First-principles data

compound	space group	functional	density of states N(E) averaged over approximately EF ± 0.4 eV [states/eV per atom]
C4 Ta3 Ti1	Pm3̄m	DFT (PBE)	0.310